First-principles data

Calculations on SbCl5 (space group C2/c) with r2SCAN+D4 yield an E_f of -0.86 eV per atom.
With GGA-PBE, we obtain for rhombohedral Ag2 As2 Ba9 S7 (space group R3m) an E_f of -1.73 eV per atom.
Calculations on monoclinic Mn4 Na3 Te6 (space group C2/m) with r²SCAN yield an E_f of -0.75 eV per atom.
With r²SCAN, we obtain for monoclinic Co1 Li5 N3 (space group C2/m) (no spin) an E_f of -0.36 eV per atom.
With r²SCAN, we obtain for monoclinic H1 In1 Pt2 Sr2 (space group Cc) (no spin) an E_f of -0.80 eV per atom.
With r²SCAN, we obtain for monoclinic La2 Mn1 O6 V1 (space group P2_1/c) an E_f of -3.13 eV per atom.
Calculations on hexagonal Mg1 O4 W1 (space group P6_3mc) with GGA-PBE yield an E_f of -2.44 eV per atom. Experimentally, Mg1 O4 W1 (P2/c) has a formation enthalpy of -345.2 kcal/mol (298 K).
Calculations on rhombohedral Ba3 La1 Sb3 (space group R3c) with r2SCAN+rVV10 yield an E_f of -1.40 eV per atom.